First-principles data

r²SCAN predicts that the (001) Mg$_2$PdAu$_8$ surface (C2/m) (6.2 Å thick) has a calculated E$_{gap}$ of 0.00 eV. r2SCAN+SOC predicts that the (11-20) surface of CaYCu2Ge2 (P-3m1) (4.2 Å film) has a N(E) within ~0.2 eV of E$_F$ of 0.530 states/eV per atom. PET-OMat-S (machine-learned potential) gives LaFeSi$_3$ (I4mm) a minimum optical phonon frequency ω$_{min}$ at the Γ point (imaginary modes negative) of 139.5 cm⁻¹. HSE predicts that the (001) B-tantalum pentoxide surface (8.0 Å thick) has an ionization potential (IP) of 9.46 eV. MACE-MPA-0 (machine-learned potential) predicts that the neutral point defect W$_\text{Mo}$ (site 1 of 2) in ordered W$_{0.25}$Mo$_{0.75}$Se$_2$ (Imm2) (supercell size: 24 atoms, reference: pure elements) (remark: doubtful: it includes the strain energy of another functional's geometry) has a defect formation enthalpy ΔH$_f$ of 0.33 eV. r2SCAN+D3(BJ) predicts that PdSnSe$_4$ (C2/m) (remark: doubtful: the gap is so narrow that the bands may be crossed or inverted) has a calculated minimum direct energy gap of 0.650 eV. optB88-vdW predicts that the point defect Se$_\text{S}$ (4-fold site) in Rh$_3$S$_8$ (R$\bar{3}$) (on 1 of 24 sublattice sites) has a substitution energy E$_{sub}$ of 0.58 eV. WC predicts that the neutral point defect V$_\text{Hf}$ in ordered Hf$_{0.5}$Ti$_{0.5}$Zn (Fm$\bar{3}$m) (supercell size: 32 atoms, reference: pure elements) (remark: doubtful: it includes the strain energy of another functional's geometry) has a defect formation enthalpy ΔH$_f$ of 2.13 eV. GGA-PBEsol gives the point defect Pt$_\text{Ni}$ (site 1 of 3) in Ni$_7$Sn (P$\bar{6}$m2) (on 1 of 21 sublattice sites) a substitution energy E$_{sub}$ of -0.61 eV. GGA-PBEsol predicts that the neutral point defect V$_\text{Li}$ in Li$_2$MgI$_4$ (Cmmm) (supercell size: 42 atoms, reference: pure elements) has a defect formation enthalpy ΔH$_f$ of 3.22 eV. r²SCAN gives Nb substituting for Sc in zircon-type ScVO4 (I41/amd) (1 in 6) a substitution energy E$_{sub}$ of 3.88 eV. optB88-vdW predicts that a (110)-oriented slab of NbRh$_2$Al (around 8 Å in thickness) has an E$_{vac}$ − E$_F$ of 4.84 eV. mBEEF predicts that a neutral Hf vacancy (site 1 of 4) in Hf4TiS4Se6 (P3m1) (45-atom cell, from the pure elements) (remark: doubtful: it includes the strain energy of another functional's geometry) has a defect formation enthalpy ΔH$_f$ of 7.74 eV. r2SCAN+rVV10 gives the (100) surface of HgZnTe2 (Pmn21) (6.6 Å film) a calculated E$_{gap}$ of 1.47 eV. optB88-vdW gives the (11$\bar{2}$0) CaY$_2$Te$_3$ surface (P$\bar{3}$m1) (10.9 Å thick) an E$_{vac}$ − E$_F$ of 3.18 eV. GGA-PBEsol predicts that the (110) NaCaCoH$_6$ surface (F$\bar{4}$3m) (7.3 Å thick) has an electron affinity of 2.80 eV. HSE gives the (100) PtAg$_3$ surface (I4/mmm) (4.0 Å thick) an E$_{vac}$ − E$_F$ of 4.51 eV. HSE gives the (001) ordered Rb$_{0.8}$K$_{0.2}$I surface (I4/mmm) (18.1 Å thick) a calculated minimum direct energy gap of 4.822 eV. GGA-PBEsol predicts that the point defect P$_\text{Se}$ in NpOSe (P4/nmm) (on 1 of 8 sublattice sites) (remark: doubtful) has a N(E) within ~0.4 eV of E$_F$ of 1.708 states/eV per atom and a spin polarisation near the Fermi level of 95.22 %. r²SCAN gives the point defect Ti$_\text{V}$ (site 1 of 2) in ordered Ta$_{0.5}$Nb$_{0.5}$VO$_3$ (R3) (on 1 of 8 sublattice sites) (remark: doubtful) a cell length a of 5.126 Å, a c of 14.67 Å, an average of the 6 shortest interatomic distances from the doping site of 2.062 Å and an atomic volume change ΔΩ/Ω$_0$ of 0.327 %. HSE gives the (100) ordered CdSe$_{0.6}$Te$_{0.4}$ surface (I$\bar{4}$m2) (6.6 Å thick) an electron affinity of 3.80 eV. GGA-PBEsol predicts that IrIn$_2$ (Fm$\bar{3}$m) has a K$_0$ of 121 GPa. HSE gives the (10$\bar{1}$0) mercury polonide surface (P3$_1$21) (5.3 Å thick) a calculated E$_{gap}$ of 0.96 eV. r²SCAN gives Mg2HfZr3N6 (C2/m) a cell length a of 5.527 Å, a unit-cell edge length b of 9.574 Å, a c of 5.520 Å, a mass density of 7.052 g cm⁻³, an average nearest-neighbour interatomic distance of 2.240 Å and a conventional unit cell angle β of 109.4 degrees. r²SCAN predicts that the (110) pyrite-type magnesium ditelluride surface (Pa$\bar{3}$) (9.9 Å thick) has an ionization potential (IP) of 5.18 eV. WC predicts that the point defect Nb$_\text{Mo}$ in La$_2$MoO$_6$ (P2$_1$/c) (on 1 of 4 sublattice sites) (remark: doubtful: it includes the strain energy of another functional's geometry) has a substitution energy E$_{sub}$ of -0.31 eV. HSE predicts that RbCrCl3 (C2/c) (remark: not the ground state) has a calculated largest energy gap near the Fermi level of 3.210 eV, a calculated ε(lowest unoccupied) − ε(highest occupied) of 3.210 eV and a maximum atom-resolved spin moment of 3.714 μ_B. GAM predicts that PtZn$_2$Al (P6$_3$/mmc) has a N(E) within ~0.4 eV of E$_F$ of 0.244 states/eV per atom. HSE predicts that the (010) Ag$_5$F$_6$ surface (C2/m) (9.7 Å thick) has an E$_{vac}$ − E$_F$ of 6.19 eV. GGA-PBEsol gives the point defect N$_\text{O}$ (site 1 of 2) in La$_2$PbTiO$_6$ (R3) (on 1 of 24 sublattice sites) (remark: doubtful) a M$_{tot}$ per cell of 0.318 μ_B and a maximum atom-resolved spin moment of 0.088 μ_B. OFR2 gives the neutral point defect V$_\text{Te}$ (site 3 of 3) in ordered HfSe$_{1.4}$Te$_{0.6}$ (P3m1) (supercell size: 45 atoms, reference: pure elements) (remark: doubtful: it includes the strain energy of another functional's geometry) a defect formation enthalpy ΔH$_f$ of 2.80 eV. LDA predicts that the (001) Ti$_2$RhSi$_2$ surface (C2/m) (7.9 Å thick) (remark: doubtful: it includes the strain energy of another functional's geometry) has a surface energy γ of 2.55 J/m2.